DFT results

Compound	Space group	System	Theory	Remark	Result
GeZnSSe	P-6m2	-	rev-vdW-DF2	-	lattice parameter a 3.887 angstrom; calculated density 3.893 g/cm³; ⟨dNN⟩ 2.430 angstrom
Ta₂HfC₃	Immm, no. 71	(001) plane strained biaxially by -1.5%	LDA	-	lattice parameter a 3.104 angstrom; unit cell dimension b 4.395 angstrom; c-axis length 9.543 angstrom; calculated density 14.71 g/cm³; ⟨dNN⟩ 2.198 angstrom; shortest center-to-vertex distance in the Ta coordination polyhedron 2.198 angstrom
ZnHg₂Be	P2₁, no. 4	-1% axial strain in the [001] direction	PBEsol	-	lattice parameter a 4.719 angstrom; unit cell dimension b 4.824 angstrom; c-axis length 6.300 angstrom; calculated density 11.18 g/cm³; ⟨dNN⟩ 2.432 angstrom; shortest center-to-vertex distance in the Be coordination polyhedron 2.363 angstrom
MoZrSe₄	-	2D form, +1% in-plane uniaxial strain perpendicular to the shortest lattice vector	PBEsol	doubtful: the cell may not be fully relaxed	lattice parameter a 3.420 angstrom; ⟨dNN⟩ 2.570 angstrom; height difference Δz between the highest and lowest atoms 3.458 angstrom; shortest center-to-vertex distance in the Zr coordination polyhedron 2.637 angstrom; distance from Zr to its farthest first-shell neighbor 2.727 angstrom; transverse in-plane strain ε_trans -0.219 %